First-principles data

Within LAK, GaAlAsSb [R3m] is found to have an atomic volume of 27.4 Å³/atom.
Within WC, Ti2Ir2RhPt3 [Fmmm] (remark: doubtful: it includes the strain energy of another functional's geometry) is found to have a ΔE_mix vs. P4/mmm TiIrPt2 and P4/mmm TiIrRh2 of -20.32 meV atom⁻¹.
BaSrAl2Ga2O8 [P-3] ((0001) biaxial strain, ε = +0.5%) was studied in DFT-PBEsol (remark: without LO-TO splitting), where its maximum zone-center phonon frequency (no LO-TO splitting) equals 894 cm⁻¹.
Ir6Cd3AlGa2 [Cmmm] was studied in DFT-PBEsol, where its atomic volume equals 14.9 Å³/atom.
Within r²SCAN+D3(BJ), Al2SSe2 [I41md] is found to have a heat of formation of -1.04 eV per atom.
NaCa2AsO [P4/mmm] was studied in DFT-PBEsol, where its heat of formation equals -1.69 eV per atom.
HfNi3Zn4 [I4/mmm] was studied in MACE-MPA-0 (machine-learned potential), where its lowest zone-centre optic mode frequency (negative when imaginary) equals -28.78 cm⁻¹.
Within DFT (LDA), SnGe3Se4 [Cm] (remark: doubtful) is found to have a reciprocal of the direction-averaged inverse hole effective mass of 0.849 m₀.
BaLa2ZnTe5 [I4/mcm] was studied in SG4, where its atomic volume equals 31.5 Å³/atom.
InSe [C2/m] (under uniaxial strain of -3% in the [001] direction) was studied in HSE06+D3, where its lowest zone-centre optic mode frequency (negative when imaginary) equals 65.83 cm⁻¹.
Within DFT-r2SCAN, Ge3Si [R-3m] is found to have a lattice parameter along the a axis of 3.967 Å, a unit-cell edge length c of 38.86 Å, a density ρ of 4.626 g cm⁻³ and an average nearest-neighbour interatomic distance of 2.412 Å.
Within MACE-MPA-0 (machine-learned potential), Zr2Cu2GaAl [P-6m2] is found to have a Hill shear modulus of 65.91 GPa, a Hill-averaged Young's modulus of 164.0 GPa, an elastic constant C11 of 233.1 GPa, an elastic constant C12 of 70.16 GPa, an elastic constant C13 of 67.18 GPa and an elastic constant C33 of 127.5 GPa.
Within DFT-PBEsol, NiPt5Cu4Ga2 [C2/m] (at 8 GPa) is found to have a density of states N(E) averaged over approximately EF ± 0.4 eV of 0.429 states/eV per atom.
ZrAg5Sb [P4/mmm] was studied in DFT-HSE06, where its lowest zone-centre optic mode frequency (negative when imaginary) equals 48.62 cm⁻¹.
PbSnSSe [R3m] (+2.4% biaxial strain in the (0001) plane) was studied in SOGGA, where its computed E_gap equals 0.00 eV.
YIrCoSi2 [I-4m2] was studied in DFT-r2SCAN, where its phonon contribution to the basal-plane electrical resistivity at room temperature equals 20.74 micro-ohm cm, its phonon-limited electrical resistivity ρc at room temperature equals 9.534 micro-ohm cm, its EPC constant λ equals 0.230 and its mean free path le of conduction electrons at room temperature equals 11.99 nm.
Within OFR2, Ga2NP [P3m1] ((10-10) biaxial strain, ε = -1.2%) (remark: doubtful: the average over energy may be far from the value at the Fermi level itself, and can even change the other way) is found to have a density of states N(E) averaged over approximately EF ± 0.2 eV of 0.070 states/eV per atom.
InAl3N2As2 [P3m1] (at 5 GPa) was studied in DFT-r2SCAN, where its lowest zone-centre optic mode frequency (negative when imaginary) equals 53.70 cm⁻¹.
Within DFT-HSE06, Pd2CuAl [Fmmm] is found to have a density of states N(E) averaged over approximately EF ± 0.4 eV of 0.211 states/eV per atom.
Within PBEsol+DMFT, W5Nb3 [Pm] is found to have a largest lasting magnetic moment of any d shell in the paramagnetic regime of 0.103 Bohr magnetons, a largest equal-time local magnetic moment of any d shell of 1.723 Bohr magnetons and a quasiparticle mass enhancement factor m*/mb of 1.039.
Within WC, orthorhombic SrCuO2 ((010) biaxial strain, ε = -1%) is found to have an atomic volume of 13.9 Å³/atom.
Pt3Cu2 [R-3m] (at 8 GPa) was studied in DFT-HSE06 (remark: doubtful: the average over energy may be far from the value at the Fermi level itself, and can even change the other way), where its density of states N(E) averaged over approximately EF ± 0.2 eV equals 0.467 states/eV per atom.
BaCdCu2O4 [Cmmm] was studied in DFT-r2SCAN (remark: doubtful: the cell and its end members may not have kept one structure), where its ΔE_mix vs. Cmmm BaCu3O4 and Cmmm BaCd3O4 equals 95.13 meV atom⁻¹.
Within DFT-r2SCAN, MgLaPtAu [R3m] is found to have a resistivity–mean free path product in the basal plane of 14.52 10⁻¹⁶ Ω m² and a ρλ along the c-axis of 28.93 10⁻¹⁶ Ω m².
SrCO3 [R3m] ((11-20) biaxial strain, ε = -0.75%) was studied in DFT-HSE06, where its unit-cell edge length c equals 8.553 Å, its density ρ equals 3.773 g cm⁻³, its average nearest-neighbour interatomic distance equals 1.534 Å, its shortest Sr nearest-neighbour distance equals 2.540 Å, its first-shell Sr bond distance (max.) equals 2.749 Å and its out-of-plane strain ε⊥ for the (11-20) orientation equals 0.411 %. Experiment gives unstrained SrCO3 (strontianite, Pnma) a density of 3.7 g/cm³ (298 K).
Within DFT (LDA), Ag2CdSnS4 [I-42m] is found to have an atomic volume of 23.3 Å³/atom.
Within HISS+SOC, Rb2PbCl6 [P-3m1] (remark: doubtful) is found to have a reciprocal of the direction-averaged inverse hole effective mass of 1.522 m₀.
Within DFT-PBEsol, Bi2GaO4F [C2/m] (remark: without LO-TO splitting) is found to have a maximum zone-center phonon frequency (no LO-TO splitting) of 519 cm⁻¹.
Within PET-MAD-S 1.6 (machine-learned potential), In2Ga3BP6 [Pmm2] (at the lattice parameters of In2Ga3BAs6) (remark: without LO-TO splitting) is found to have a maximum zone-center phonon frequency (no LO-TO splitting) of 572 cm⁻¹.
Within optB86b-vdW, Mg2Sn2PAs3 [C2] is found to have a reciprocal of the direction-averaged inverse hole effective mass of 0.154 m₀.
CrGe4 [Im-3m] was studied in MACE-MPA-0 (machine-learned potential), where its Hill shear modulus equals 50.59 GPa, its Hill-averaged Young's modulus equals 126.0 GPa, its elastic constant C11 equals 134.9 GPa, its elastic constant C12 equals 56.23 GPa, its elastic constant C44 equals 59.86 GPa and its Voigt-Reuss-Hill Poisson ratio ν_VRH equals 0.245.
Ag2SiS3 [Cc] (at 2 GPa) was studied in DFT-PBEsol, where its atomic volume equals 19.8 Å³/atom.